{"compound": "praseodymium (Pr)", "space_group": "Fm-3m, cubic", "system": "(111) face, 5.2 Å film", "method": "GGA-PBEsol", "average nearest-neighbor distance [Å]": 3.177, "z_max − z_min of the slab's atomic positions [Å]": 2.622, "shortest nearest-neighbor distance [Å]": 3.177}